Relaxed structures from a DFT study of SiMe3(NMe2) adsorbed on bare tetragonal W2N(001), of the β-Mo2N type

They can include metastable forms and reference structures, such as a clean host or a free molecule. Learned potentials proposed many of the starting structures, and made any amorphous part.

A slab (C5H15N33SiW64), relaxed in vdW-DF2 with the first 48 atoms held:
118
Lattice="12.4571 0 0 0 12.4571 0 0 0 27.7911" pbc="T T F"
W 3.115 0 5.146
W 9.343 0 5.146
W 0 3.115 5.146
W 6.228 3.115 5.146
W 3.115 6.228 5.146
W 9.343 6.228 5.146
W 0 9.343 5.146
W 6.228 9.343 5.146
N 4.671 1.557 5.294
N 10.9 1.557 5.294
N 1.557 4.671 5.294
N 7.786 4.671 5.294
N 4.671 7.786 5.294
N 10.9 7.786 5.294
N 1.557 10.9 5.294
N 7.786 10.9 5.294
W 0 0 5.441
W 6.228 0 5.441
W 3.115 3.115 5.441
W 9.343 3.115 5.441
W 0 6.228 5.441
W 6.228 6.228 5.441
W 3.115 9.343 5.441
W 9.343 9.343 5.441
W 1.557 1.557 7.164
W 7.786 1.557 7.164
W 4.671 4.671 7.164
W 10.9 4.671 7.164
W 1.557 7.786 7.164
W 7.786 7.786 7.164
W 4.671 10.9 7.164
W 10.9 10.9 7.164
N 3.115 0 7.311
N 9.343 0 7.311
N 0 3.115 7.311
N 6.228 3.115 7.311
N 3.115 6.228 7.311
N 9.343 6.228 7.311
N 0 9.343 7.311
N 6.228 9.343 7.311
W 4.671 1.557 7.458
W 10.9 1.557 7.458
W 1.557 4.671 7.458
W 7.786 4.671 7.458
W 4.671 7.786 7.458
W 10.9 7.786 7.458
W 1.557 10.9 7.458
W 7.786 10.9 7.458
W 3.096 3.121 9.247
N 1.558 1.574 9.349
W 9.352 3.119 9.274
N 10.899 4.647 9.33
W 0.033 0.017 9.446
N 7.793 1.567 9.358
N 4.638 4.654 9.352
W 6.228 6.231 9.421
W 12.42 6.23 9.424
N 1.556 7.784 9.36
N 7.781 7.767 9.367
W 9.338 9.319 9.376
W 3.124 9.355 9.359
N 4.67 10.907 9.361
N 10.895 10.897 9.363
W 6.249 12.432 9.409
W 9.359 0.022 9.657
W 12.445 3.111 9.727
W 6.279 3.169 9.651
W 9.396 6.236 9.705
W 3.178 6.289 9.667
W 6.213 9.332 9.673
W 12.453 9.351 9.667
W 3.043 12.433 9.692
W 4.645 1.615 11.24
W 10.779 1.582 11.317
W 7.826 4.57 11.308
W 4.619 7.838 11.348
W 10.877 7.873 11.334
W 7.839 10.851 11.317
W 7.641 1.447 11.435
N 3.17 3.091 11.412
W 1.639 4.587 11.363
W 4.842 4.809 11.422
W 1.524 7.762 11.428
W 7.754 7.787 11.439
W 1.594 10.82 11.353
W 4.713 10.98 11.436
W 10.918 10.972 11.432
W 1.436 1.477 11.523
N 9.347 3.111 11.479
W 10.995 4.855 11.553
N 3.131 9.345 11.642
N 0.038 6.313 11.723
N 9.358 9.363 11.664
N 6.207 12.413 11.749
N 12.427 12.417 11.743
N 6.307 6.297 11.755
C 10.469 4.936 13.712
N 1.598 1.915 13.817
H 4.513 3.806 13.824
H 9.41 5.197 13.839
Si 1.918 3.859 13.883
H 3.648 1.324 14.054
H 11.938 2.129 14.092
H 10.602 3.965 14.202
H 11.045 5.684 14.264
H 2.472 0.05 14.4
H 0.102 0.494 14.387
C 2.677 1.119 14.505
C 0.308 1.558 14.516
C 3.72 4.088 14.534
H 3.83 5.155 14.753
H 12.363 4.283 15.445
C 0.975 4.473 15.433
H 3.932 3.544 15.461
H 1.116 5.558 15.49
H 2.722 1.37 15.571
H 0.374 1.779 15.585
H 1.415 4.04 16.338
